{"compound": "Li₂TaNbO₆", "space_group": "P4/m", "system": "at 8 GPa", "method": "HSE06@PBE", "calculated smallest direct gap [eV]": 4.157}